{"compound": "α-GaN", "system": "Ge substitutional on N (Ge_N), charge 0, spin 1/2, about C1 symmetry, nucleus: Ga with 4 N at 1.93 to 1.95 Å, 4.94 Å from the atom with the most spin", "method": "r2SCAN on HSE06 geometries", "⁶⁹Ga nuclear quadrupole coupling eQV_zz/h [MHz]": -3.97, "Voronoi spin population of the atom [electrons]": 0.006}
{"compound": "one iridium atom on an unsupported, defect-free monolayer of 1H-WS2", "method": "rev-vdW-DF2 on r2SCAN+rVV10 geometries", "remark": "the same calculation in r2SCAN+rVV10 missed its lab check", "adsorption energy at the most stable site, relative to the isolated atom (positive = bound) [eV]": 3.08, "saddle-point energy for permeation relative to the free atom [eV]": 0.69}
{"compound": "phosphorus at a Σ5 coincidence-site-lattice symmetric tilt boundary in fcc Rh, (210) plane and [001] tilt axis", "system": "interstitial solute, areal density 3.1 nm⁻²", "method": "LAK + Landauer transport", "remark": "the same calculation in r2SCAN missed its lab check on pure metals' clean boundaries; may not be converged", "excess specific resistance relative to the clean boundary [fΩ m²]": 0.089, "ASR (area-specific resistance) [fΩ m²]": 0.391, "average probability of electron reflection [%]": 48.1, "G/A (Landauer) [×10¹⁵ S/m²]": 1.231}
{"compound": "bare α-Al2O3(0001)", "system": "O atom (bonded to C, and to Al of the surface) of intact adsorbed CF3COOH, coverage 0.73 per nm²", "method": "PBEsol ΔSCF on r2SCAN+rVV10 geometries", "remark": "its lab check passed, but had no case like this; at best metastable, as a reacted form is lower; a bond of the surface opens", "O 1s XPS binding energy referred to the vacuum level of the surface before adsorption and calibrated to a single measured peak [eV]": 536.62, "O 1s chemical shift referenced to the substrate's own O 1s line [eV]": 1.16}
{"compound": "hydroxylated monoclinic HfO2(-111), with 2.3 terminal OH and 2.3 bridging OH per nm²", "system": "surface Hf atom (bonded to 6 O, and to O of the adsorbate; 1.9 Å below the adsorbate-free surface's top heavy atom; one of 2 alike) beside intact adsorbed MeSO3H, coverage 0.76 per nm²", "method": "PBEsol ΔSCF on r2SCAN+rVV10 geometries", "remark": "its lab check passed, but had no case like this; at best metastable, as a reacted form is lower; less sure for a transition metal in a compound", "Hf 4f7/2 chemical shift referenced to the substrate's own Hf 4f7/2 line [eV]": 0.22}
{"compound": "Pt3Bi2S2", "space_group": "I213", "system": "r2SCAN structure", "method": "LAK", "ballistic conductance per unit area across the (001) plane [×10¹⁵ S/m²]": 0.208, "ballistic conductance per unit area across the (110) plane [×10¹⁵ S/m²]": 0.207, "ballistic conductance per unit area across the (111) plane [×10¹⁵ S/m²]": 0.210}
{"compound": "reaction 3 MoBr4(g) + SiCl4(g) + 8 H2(g) → Mo3Si(s) + 12 HBr(g) + 4 HCl(g)", "method": "CCSD(T) with measured sublimation enthalpies and rev-vdW-DF2's formation energy of the solid", "change in enthalpy on reaction, ΔH, at 298 K [eV]": 1.11}
{"compound": "Cu", "space_group": "#225", "system": "cleavage through a sheet of Ge on Cu sites in the (111) plane, Ge areal density 4.52 nm⁻², i.e. 1 per 4 in-plane primitive cells, uncharged cell, interlayer spacing 2.06 Å at the cut", "method": "r2SCAN+rVV10 on r2SCAN geometries", "remark": "not checked against measurements", "ideal work of separation to form two relaxed surfaces [J m-2]": 3.09}
{"compound": "gaseous IrCp(cod)", "system": "name: (1,5-cyclooctadiene)(cyclopentadienyl)iridium", "method": "ωB97M-V//ωB97X-D3(BJ)", "remark": "the ion is at best metastable", "C 2p character of the excess-electron orbital in the relaxed anion [%]": 43, "Ir 5d character of the excess-electron orbital in the relaxed anion [%]": 39, "Ir 6s character of the excess-electron orbital in the relaxed anion [%]": 7, "C 2s character of the excess-electron orbital in the relaxed anion [%]": 4, "weight of the relaxed anion's excess-electron orbital outside the span of the occupied free-atom shells [%]": 6, "r.m.s. radius of the attached electron's orbital in the geometry-optimised anion [Å]": 2.2}
{"compound": "2H-phase MoSe2 (P63/mmc) with 2% V-for-Mo substitution (dopant concentration 3.2×10²⁰ cm⁻³)", "system": "layered bulk, periodic dopants (q = 0), undoped r2SCAN+rVV10 cell, w/o SOC", "method": "LAK on r2SCAN+rVV10 geometries", "remark": "the same calculation in HSE06 missed its lab check", "calculated doping-induced change in the separation of the host-like conduction and valence band edges [eV]": -0.030}
{"compound": "CH2CC* → CHCC* + H* on Al/Sc-terminated Al3Sc(111)", "method": "rev-vdW-DF2", "C–H distance in the transition state, breaking bond [Å]": 1.51, "transition-state imaginary-mode wavenumber with immobile slab atoms, sign dropped [1/cm]": 896, "net Bader charge of the adsorbate at the transition state [e]": -2.52, "E_ZPE(TS) − E_ZPE(IS) [eV]": -0.14}
{"compound": "sinoite (Si2N2O)", "system": "H–H defect pair (H_i–H_i), charge +1, spin 1/2, about C1 symmetry, nucleus: H with 1 H at 1.52 Å, part of the defect and with the most spin", "method": "DD-PBE0 on HSE06 geometries", "remark": "this charge is never the stable one", "isotropic hyperfine constant a of the ¹H nucleus [MHz]": 1368, "electron–nuclear dipolar coupling A_dip of ¹H (A∥ = A_iso + 2A_dip) [MHz]": 3.94, "Voronoi spin population of the atom [electrons]": 0.759}
{"compound": "the gas-phase dissociation Bi(SH)⁻ → Bi⁻ + SH", "method": "ωB97M-V//ωB97X-D3(BJ)", "remark": "not checked against measurements", "0 K dissociation energy [eV]": 2.63}
{"compound": "InZrCu2", "space_group": "#225", "system": "r2SCAN-relaxed structure", "method": "LAK", "resistivity–mean free path product, constant-λ approximation [×10⁻¹⁶ Ω m²]": 13.2}
{"compound": "gaseous SiMe(NMe2)2", "system": "name: bis(dimethylamido)(methyl)silicon", "method": "ωB97M-V//ωB97X-D3(BJ)", "remark": "not checked against measurements", "IP_vert [eV]": 6.30, "IE_ad [eV]": 5.00, "E(neutral) − E(anion) with both at the neutral equilibrium geometry [eV]": 0.20, "adiabatic electron affinity [eV]": 1.03, "VDE of the anion [eV]": 1.61}
{"compound": "AlRu", "space_group": "#221", "system": "Cu diffusion via vacancies, substituting for Ru, as a complex with a vacant Ru site", "method": "RPBE on r2SCAN geometries", "remark": "not checked against measurements; an upper bound; activation energies built on it missed their lab check", "migration energy for three-dimensional diffusion [eV]": 2.23, "highest saddle-point energy for solute jumps, relative to the most stable solute–vacancy pair [eV]": 1.69}